Simulation summary

[rev-vdW-DF2] Rh(100) with subsurface interstitial F, most stable subsurface site at depths of 2.15 to 4.3 Å, 1.7 F per nm²: frequency ν of the softest of the three localized F modes with the host held fixed = 397 cm⁻¹, F local vibrational mode (LVM) frequency, middle of three, host frozen = 427 cm⁻¹, highest of the three F normal-mode frequencies in a rigid host = 447 cm⁻¹
[rev-vdW-DF2] subsurface interstitial F under the Al/Co-terminated CoAl(110) surface, the most weakly bound atom of an adsorbed layer of 4.4 F atoms/nm² (3 per cell), with the others left on the surface, most stable site up to 2.15 Å deep: frequency ν of the softest of the three localized F modes with the host held fixed = 291 cm⁻¹, F local vibrational mode (LVM) frequency, middle of three, host frozen = 360 cm⁻¹, highest of the three F normal-mode frequencies in a rigid host = 450 cm⁻¹
[r²SCAN] an extra F atom in amorphous Mo2C, in one cell, at the most stable site, with nearby atoms Mo 2.12, Mo 2.13, Mo 2.17, Mo 2.30 Å away (remark: a most stable site has a host atom moved to another place, and a lower one may have been missed; a learned potential made the glass): frequency of the lowest of three localized F vibrations with the host held fixed = 230 cm⁻¹, vibrational wavenumber of F in the frozen host (intermediate of three modes) = 368 cm⁻¹, highest of the three normal-mode frequencies of fluorine in a rigid host = 455 cm⁻¹